Computed values

Within r²SCAN, Ru substituting for Al at the asymmetric 35.4° grain boundary (1 -4 1)/(-11 -4 5) (Σ27) in CsCl-type RuAl (lowest arrangement found, 3.53 antisite atoms per nm²) (remark: not checked against measurements) is found to have a total segregation energy divided by the number of antisite atoms (from substitutional sites in bulk RuAl, negative if bound) of -0.52 eV.

Mn on Ga's site in wurtzite GaN (P63mc) (in its lowest form at each charge) was studied in HSE06 (remark: not checked against measurements), where its (+/0) charge transition level above the VBM equals 0.89 eV, its linear pressure coefficient of ε(+1/0) − E_VBM equals 10 meV/GPa and its shift per unit pressure of the (+1/0) trap depth measured from the conduction band edge, EC − ET equals 28 meV/GPa.